Computed values

pyrite-type SnO2 in Pa-3, F on O's site, in the growth that favours it most | r²SCAN with HSE06 band edges | charge-state +1 formation energy (EF at the VB maximum): -2.63 eV | charge-state 0 formation energy (EF at the VB maximum): -0.07 eV